Calculated properties

Compound & System & Theory & Remark & Result \\
\hline
Tm-doped polar orthorhombic Hf₀.₅Zr₀.₅O₂ (Pca2₁) with Tm on 6.25% of cation sites and charge-compensating vacancies on 1.56% of O sites & mechanically free, single Hf₁₅Zr₁₅Tm₂O₆₃ SQS, monodomain, long axis as 1, polarization as 3, sign of P taken from the fluorite reference & r2SCAN+rVV10 & - & e33 (clamped-ion) 0.60 C/m²; ionic contribution to the piezoelectric coefficient e33 -1.99 C/m²; clamped-ion elastic stiffness constant c33 431 GPa \\
bare cubic TaN(100), distorted & Cl atom (bonded to Si, and to Ta of the surface; one of 2 alike) of intact adsorbed SiH2Cl2, coverage 0.65 per nm² & r2SCAN on r2SCAN+rVV10 geometries & the thin slab distorts; the surface is metastable, as it has a lower form; at best metastable, as a reacted form is lower & ground-state partial charge on Cl from Bader analysis -0.72 e; atoms-in-molecules (AIM) charge on Cl with the core vacancy present and its charge counted -0.05 e; number of electrons gained by the adsorbate on core-hole formation from Bader analysis, which overestimates the charge transfer 0.37 \\
interstitial O near the interface of amorphous Al2O3 on bixbyite In2O3(001) & 7.5 Å into the bixbyite In2O3 from interface 1, bonded to 1 In + 2 O at charge +2, bonded to 4 In at charge -2 & DFT-HSE06 & one site in one model & net spin magnetic moment in charge state 0 0.00 μ_B; d_min of the O atom (bond to O, q = 0) 1.456 Å; intrinsic atomic orbital (IAO) partial charge of O in charge state 0 -0.46 e \\
elementary step MoI₄* + H* ⟶ MoI₃* + HI* on H-precovered Mo(110) at 10.7 H per nm² & slab cell with a surface area of 1.12 nm² & harmonic transition-state theory on rev-vdW-DF2 & this method missed its lab check on clean surfaces' barriers; it may split as it lands; the barrier may be too high, as the path starts above the reactants' lowest state; close to its periodic image, so may depend on the cell's size; only an estimate, as no saddle converged; may be too fast, as any rise to the separated fragments isn't counted & log10 of the forward rate constant in s⁻¹ at 200 °C, per site at unit coverages -12.5; log10 of the forward rate constant in s⁻¹ at 300 °C, per site at unit coverages -8.0; log10 of the forward rate constant in s⁻¹ at 400 °C, per site at unit coverages -4.8 \\